Relaxed structures from a DFT study of InAlP2 (P-4m2) with O on 3.12% of the P sites (6.8×10²⁰ cm⁻³); ordered alloy, periodic array of neutral dopants, at the undoped r2SCAN lattice

They can include metastable forms, forms that only their symmetry keeps from distorting, and reference structures, such as a clean host or a free molecule. Many lattices were held, and may come from another functional.

A doped cell (16 Al, 16 In, 1 O and 31 P atoms, net moment 1 μB), relaxed in r2SCAN on the undoped crystal's lattice:
64
Lattice="0 0 -11.3876 8.0328 8.0328 5.6938 8.0328 -8.0328 -5.6938" pbc="T T T"
O 8.034 -6.049 -14.869
Al 6.363 -6.031 -14.212
Al 9.705 -6.031 -14.212
P 6.058 -4.021 -12.945
P 10.01 -4.02 -12.946
In 4.034 -4.022 -11.408
In 8.034 -3.98 -11.361
In 12.034 -4.022 -11.408
P 8.033 -6.02 -9.84
P 4.02 -2.011 -9.846
P 8.034 -1.983 -9.816
P 12.047 -2.011 -9.846
P 3.845 2.01 -9.786
P 8.035 2.013 -9.818
P 12.223 2.01 -9.786
Al 5.956 2.012 -8.553
Al 10.113 2.013 -8.553
Al 2.003 -1.995 -8.548
Al 6.022 -2.002 -8.537
Al 10.045 -2.002 -8.536
Al 14.064 -1.994 -8.549
P 6.002 -4.027 -7.252
P 10.065 -4.027 -7.252
P 6.016 0.006 -7.252
P 10.052 0.006 -7.252
P 6.016 4.019 -7.251
P 10.052 4.02 -7.252
P 1.982 0.001 -7.245
P 14.086 0 -7.245
In 8.035 -7.829 -5.71
In 8.034 -4.21 -5.727
In 4.004 0.009 -5.71
In 8.034 -0.041 -5.704
In 12.063 0.008 -5.71
In 8.034 4.063 -5.703
P 8.034 -2.123 -4.184
P 4.025 2.011 -4.156
P 8.034 2.011 -4.164
P 12.043 2.011 -4.157
P 8.034 6.143 -4.178
P 4.015 -1.999 -4.147
P 12.053 -2 -4.147
Al 6.035 -2.021 -2.856
Al 10.033 -2.02 -2.856
Al 2.022 2.013 -2.868
Al 6.031 2.011 -2.855
Al 10.037 2.011 -2.855
Al 14.046 2.013 -2.867
Al 2.012 -2.004 -2.839
Al 14.056 -2.004 -2.838
P 2.026 0.024 -1.554
P 6.029 0.001 -1.559
P 10.039 0.001 -1.559
P 14.042 0.024 -1.553
P 6.028 4.02 -1.556
P 10.041 4.019 -1.556
In 4.024 0.028 0.017
In 8.034 0.016 0.001
In 12.044 0.028 0.017
In 4.023 3.994 0.021
In 8.034 4.009 0.001
In 12.045 3.995 0.022
In 8.034 8.003 0.028
P 8.034 6.008 1.575
